formula & symmetry & case & method & remark & result \\
\hline
orthorhombic HfO$_{2}$ & Pca2$_{1}$ & point defect La$_{Hf}$, spin magnetic moments of 1 and 0 μB in charge states 0 and -1, respectively & HISS & the same atoms are lower as another defect; such values missed their lab check & PL FWHM (0 K, electron capture, initial charge 0) 0.66 eV \\
cubic BN & F-43m & point defect C$_{N}$, spin magnetic moments of 0 and 1 μB in charge states +1 and 0, respectively & HISS & such values missed their lab check & PL FWHM (0 K, electron capture, initial charge +1) 0.80 eV \\
MgO & Fm-3m & Hf on Mg's site, net spin 1 μB at charge +1 and 2 μB at charge 0 & DD-r2SCAN & such values missed their lab check & emission bandwidth at 0 K for hole capture by a center of charge 0 0.73 eV \\
InGaZnO4 & P2/m & Sn on In's site next to W on In's site, with its cations ordered, on the In site with 6 O neighbours at a mean 2.19 Å and the In site with 6 O neighbours at a mean 2.19 Å, net spin 1 μB at charge +3 and 2 μB at charge +2, in a metastable form at charge +2 & DD-r2SCAN & the pair isn't bound at some charges; such values missed their lab check & emission bandwidth at 0 K for hole capture by a center of charge +2 0.53 eV \\